Si(110), with one H on each top Si atom, then modified (added HCl: 4.8 per nm²), recoil ejection of SiHCl2 from the surface, kick along the outward normal to the group SiHCl2 as a whole, which has 1 Si-Si bond to the surface and whose Si lies 1.91 Å below the highest atom, 1.25 nm² cell at 0 K, one trajectory after a recoil of 4.862 eV / r²SCAN molecular dynamics (remark: may be off, as the trajectory didn't conserve energy well) / ΔPE at 18.39 fs 0.45 eV / ΔPE at 35.99 fs 1.07 eV / ΔPE at 55.79 fs 1.81 eV / ΔPE at 82.19 fs 2.69 eV / ΔPE at 117.39 fs 3.51 eV / ΔPE at 299.99 fs 3.56 eV
fluorinated monoclinic HfO2(-111), with 18.3 F per nm², one impact of a neutral 50 eV Ar atom, incident along the normal, aimed at a point 0.1 Å from the middle of the widest gap between the top atoms, on a line that passes 1.73 Å from F 1.0 Å above the top and 1.85 Å from F 0.3 Å above the top, slab at 0 K, depths below the host's highest atom, negative above it / r²SCAN molecular dynamics (remark: the total energy wasn't well conserved; one trajectory, not a mean) / ΔPE at 530.7 fs 10.69 eV